## Co2Ge2Y [I4/mmm, tetragonal], (001) face
DFT-r2SCAN results
surface energy σ: 1.45 J/m2

## LuAgGa2 [Cmcm], (010) surface
DFT-r2SCAN results
surface energy σ: 0.91 J/m2